When an O atom (bonded to 3 In and 1 Ga; to 2 In and 1 Ga without the defect; 2.78 Å from the defect) at interstitial H (charge -1; as H on metal; nearest metals Zn at 1.8 Å, In at 2.0 Å, Ga at 2.8 Å, Ga at 3.1 Å and In at 3.2 Å) in amorphous InGaZnO₄ (a-InGaZnO₄) is calculated with LAK on r²SCAN geometries (remark: such values missed their lab check; a learned potential made the glass; usually not the lowest form at this charge), the C_Q (e²qQ/h) of ¹⁷O is -3.73 MHz.